{"formula": "amorphous InGaZnO4 of low density (5.53 g/cm³)", "case": "O atom (bonded to 2 In and 1 Zn; 3.68 Å from the defect) at an O vacancy (charge 0; the missing O was bonded to 2 In and 1 Zn; nearest metals In at 1.6 Å, In at 1.9 Å, Zn at 3.4 Å, Zn at 3.4 Å and Zn at 3.5 Å)", "xc": "HSE06 on r²SCAN geometries", "remark": "such values missed their lab check; a learned potential made the glass", "¹⁷O C_Q [MHz]": 5.68}
{"formula": "pristine cobalt (0001) substrate", "case": "surface Co atom (bonded to 9 Co, and to Ru of the adsorbate; 0.1 Å below the adsorbate-free surface's top heavy atom) beside the adsorbed product of the step Ru(dmbd)(CO)3 → Ru(dmbd)(CO)2* + CO* (dmbd = 2,3-dimethylbutadiene), surface coverage 1.19 nm⁻²", "xc": "PBEsol ΔSCF on r²SCAN+rVV10 geometries", "remark": "its lab check passed, but had no case like this; its calibration, in a metal, may not carry over; the product may have lower forms; about the mean of a spin-split line", "Co 2p3/2 core-level binding energy relative to E_F (calibrated against one experimental peak) [eV]": 778.30}
{"formula": "α-In2Se3/α-In2Se3 bilayer (top layer fourfold side down, bottom layer fourfold side up) undergoing interlayer translation from AcBbA BcCaB to AcBbA CaAbC", "case": "-4% equibiaxial strain, bottom-up stacking notation, uppercase anions", "xc": "r²SCAN+rVV10", "remark": "this method missed its lab check; a layer's own planes slip at some shifts, so it may keep its form only by symmetry", "shear DW width (FK model) [nm]": 4.19}
{"formula": "added Ru atom in a-Si3N4", "case": "total cell charge 0, mean over cells of the lowest-energy site", "xc": "DD-PBE0 on r²SCAN geometries", "remark": "not checked against measurements; a learned potential made the glass; the guest binds to a flaw of the glass in some cells", "solution energy relative to an isolated Ru atom [eV]": -3.53}
{"formula": "wurtzite-phase ZnO", "case": "(0001) film, biaxial in-plane strain of +1%", "xc": "DFT (PBEsol)", "remark": "the same calculation in r2SCAN+rVV10 missed its lab check", "high-frequency dielectric constant perpendicular to the c axis": 5.29, "high-frequency relative permittivity ε_∞ along c": 5.29}
{"formula": "amorphous Al2O3 with 7.2 OH per nm²", "case": "C atom (bonded to 3 H and Si; one of 3 alike) of intact adsorbed SiMe3(NMe2), coverage 0.90 per nm²", "xc": "r²SCAN+rVV10", "remark": "one small patch, and a learned potential made the glass; the surface is metastable, as it has a lower form", "d_C-H [Å]": 1.09, "d_C-Si [Å]": 1.86, "height above the topmost non-hydrogen atom of the adsorbate-free surface [Å]": 1.9}
{"formula": "amorphous Ta2O5 with 4.7×10¹⁴ OH/cm²", "case": "reaction O-[C5H13O2Si]* + Hf(NMe2)4 → O-Hf(NMe2)3* + [C5H13O2Si]NMe2 (Hf(NMe2)4 = tetrakis(dimethylamido)hafnium) at a full inhibitor layer of trimethoxy(propyl)silane (bound by Si(nPr)(OMe)3 + H* → SiC5H13O2* + CH4O; 1.6 per nm²), lateral cell area 1.27 nm², under 10 Pa of gas", "xc": "transition-state theory on rev-vdW-DF2//r²SCAN+rVV10", "remark": "not checked against measurements; an unconfirmed saddle; one patch of a glass that a learned potential made; the slab has a lower form; with estimated vibrations", "log10(k/s⁻¹) from the adsorbed state at 250 °C": -11.8}
{"formula": "amorphous In-Ga-Zn-O (In:Ga:Zn = 2:1:1)", "case": "O atom (bonded to 3 In and 1 Zn; to 2 In and 1 Zn without the defect; 3.43 Å from the defect) at an O vacancy holding one H (charge +1; as H on metal; the missing O was bonded to 1 Ga and 2 Zn; nearest metals Ga at 1.9 Å, Zn at 2.0 Å, Zn at 2.8 Å, Zn at 3.0 Å and Zn at 3.3 Å)", "xc": "HSE06 on r²SCAN geometries", "remark": "such values missed their lab check; a learned potential made the glass", "¹⁷O C_Q [MHz]": -1.63}